Computed values

DFT (PBEsol) run on SrTl2 [P6_3/mmc] finished: density of electronic states g(E) within roughly 0.2 eV on either side of the Fermi level = 0.272 states/eV per atom
optB86b-vdW run on SrTiNi2Zn [Amm2] finished: density of electronic states g(E) within roughly 0.2 eV on either side of the Fermi level = 0.863 states/eV per atom
MS2 run on Cu2Co3Ni3 [P-4m2] finished: density of electronic states g(E) within roughly 0.2 eV on either side of the Fermi level = 0.692 states/eV per atom, spin polarisation in the vicinity of the Fermi level = -53.60 %, largest atomic spin magnetic moment = 1.895 μB
r2SCAN meta-GGA run on MoPtSe2Te2, sheet (remark: doubtful: a missing or small moment may come from starting with too little spin, or none) finished: density of electronic states g(E) within roughly 0.2 eV on either side of the Fermi level = 0.569 states/eV per atom
DFT (PBEsol) run on Heusler MnFe2Al [Fm-3m], on the lattice of VFe2Al (remark: doubtful) finished: density of electronic states g(E) within roughly 0.2 eV on either side of the Fermi level = 0.456 states/eV per atom, spin polarisation in the vicinity of the Fermi level = 82.24 %
r2SCAN meta-GGA run on TaNb4CN4 [Amm2], +2.25% shear strain between [010] and [100] finished: density of electronic states g(E) within roughly 0.2 eV on either side of the Fermi level = 0.310 states/eV per atom, strain energy = 3.369 meV atom⁻¹, tangential stress = 4.379 GPa
DFT (PBE) run on Ti2W [Cmmm], on the lattice of Hf2W finished: density of electronic states g(E) within roughly 0.2 eV on either side of the Fermi level = 1.970 states/eV per atom
r2SCAN meta-GGA run on ReMoSe4, sheet finished: density of electronic states g(E) within roughly 0.2 eV on either side of the Fermi level = 0.409 states/eV per atom